r2SCAN+rVV10 gives the reaction Mo(C6H6)2 → C12H11Mo* + H* (by C-H scission) on bare Pt(111) (1.07 nm² cell) (remark: crowded by its periodic images; its electronic state is in doubt) a Bader charge of the reacting Pt atom at the transition state of 0.04 e, a Bader charge of the reacting C atom at the transition state of -0.16 e and a Bader charge of the reacting H atom at the transition state of 0.08 e.